formula  case  theory  remark  half the slab's total excess 2D stress along the 5.25 Å lattice vector (tensile positive) [N/m]  surface excess stress per side of the slab, at right angles to the 5.25 Å cell axis (negative if compressive) [N/m]  absolute excess shear stress per surface along the 5.25 Å lattice vector [N/m]
vacuum-separated Hf0.5Zr0.5O2 (011) slab containing 8 cation planes and constructed from the non-centrosymmetric orthorhombic structure (space group Pca2_1)  P ∥ c, alternating Hf/Zr planes, 3 HF(ads)/37 Å² on each face  r2SCAN+rVV10  not checked against measurements; includes the effect of the field from its faces' net charge  -1.22  -2.67  0.51